Calculated properties

Within DFT-r2SCAN, the (1 1 2) face of chalcopyrite ZnGeSb2 (remark: may be polar) is found to have a specific surface energy of 0.60 J/m2.
The (0 0 1) face of Ho2O2Te (I4/mmm) was studied in DFT-r2SCAN, where its specific surface energy equals 0.72 J/m2.
Within DFT-r2SCAN, the (3 1 0) face of CaCu3Ni4O12 (Im-3) is found to have a specific surface energy of 1.59 J/m2.
The (101) surface of MgNiSnO4 (Imma) was studied in DFT-r2SCAN, where its specific surface energy equals 1.51 J/m2.
The (02-21) surface of Ni2ZnSi2 (P-3m1) (no spin) was studied in DFT-r2SCAN, where its specific surface energy equals 1.51 J/m2.
The (11-20) face of CdGaSbS (R3m) was studied in r2SCAN+rVV10, where its specific surface energy equals 0.56 J/m2.
Within r2SCAN+rVV10, the (2 0 1) face of Ga2AlAsSe3 (Cm) (remark: may be polar) is found to have a specific surface energy of 0.67 J/m2.
The (1 0 0) face of Se2I2 (Aea2) was studied in r2SCAN+rVV10, where its specific surface energy equals 0.19 J/m2.
The (1 3 1) face of MgZr5N6 (C2/m) was studied in DFT-r2SCAN, where its specific surface energy equals 1.54 J/m2.
Within r2SCAN+rVV10, the (1 0 0) face of CaCu2O2 (I4_1/amd) is found to have a specific surface energy of 0.93 J/m2.
The (20-21) face of epsilon carbide (Fe3C) was studied in DFT-r2SCAN, where its specific surface energy equals 2.26 J/m2.
The (010) surface of Ti3SbN (Imma) was studied in DFT-r2SCAN, where its specific surface energy equals 1.61 J/m2.
The (1 1 -1) face of K4P2O6·4H2O (Cc) was studied in r2SCAN+rVV10, where its specific surface energy equals 0.44 J/m2.
The (20-1) surface of Nd3Pt8Ga3 (C2/m) was studied in DFT-r2SCAN, where its specific surface energy equals 1.18 J/m2.
The (01-12) face of kagome Fe3Sn2 was studied in r2SCAN+rVV10 (remark: perhaps lowered by a distortion), where its specific surface energy equals 1.38 J/m2.
Within r2SCAN+rVV10, the (1 1 -2) face of C20H4B2F10 (P-1) is found to have a specific surface energy of 0.12 J/m2.